DFT results

trigonal EuCd2As2(0001) slab [P-3m1, no. 164], 14.2 Å thin film by MACE-MPA-0 (machine-learned potential) => surface energy 0.46 J/m2
trigonal ordered In0.5Ga0.5P(11-20) slab [P3m1, no. 156], 6.1 Å thin film by DFT (PBEsol) (remark: doubtful: it includes the strain energy of another functional's geometry) => surface energy 0.69 J/m2